DFT results

When CaAuAl<sub>4</sub>Ge<sub>2</sub> (space group R-3m) is calculated with r²SCAN-L, the density of states N(E) averaged over approximately E<sub>F</sub> ± 0.2 eV is 0.167 states/eV per atom.